Simulation summary

V2Mn3CoSi2 (space group R3m), Ga substituting for Co, 1 in 4 | r2SCAN+rVV10 | substitution energy E_sub: 2.06 eV
YPd8Ga4 (space group C2/m), Hg_Ga, 1 of 8 replaced | PBEsol (remark: doubtful: it relaxed to a cell whose proportions differ from the given one's by over 8%) | substitution energy E_sub: 1.42 eV
SrLa4 (space group I4/mmm), Y substituting for Sr, 1 in 5 | PBEsol | substitution energy E_sub: 0.09 eV
K2BeO2 (space group P21/c), Cl_O (next to 1 Be), 1 of 16 replaced | HSE06 (remark: doubtful: it includes the strain energy of another functional's geometry) | substitution energy E_sub: 3.05 eV